Q: What does HSE06 give for barium cyanamide (#140)?
A: The formation energy is -0.80 eV/atom.
As measured, BaCN2 (phase not stated) has a formation enthalpy of -63.6 kcal/mol, or -0.689 eV/atom (298 K).